Calculated properties

| Compound | Space group | Method | Result |
|---|---|---|---|
| Ba<sub>3</sub>MgTaNbO<sub>9</sub> | P3m1 | DFT (r2SCAN) | density 6.89 g/cm³; energy above competing phases 0 meV/atom; cohesive energy 6.45 eV/atom |
| LaUO<sub>4</sub> | I4<sub>1</sub>/a | DFT-PBE | magnetic moment 0.17 μB per atom |
| PdPtAu | Cmcm | DFT (r2SCAN) | magnetic moment 0.00 μB per atom |
| Gd<sub>2</sub>Fe<sub>6</sub>Be<sub>11</sub> | R-3m | DFT (r2SCAN) | magnetic moment 0.10 μB per atom |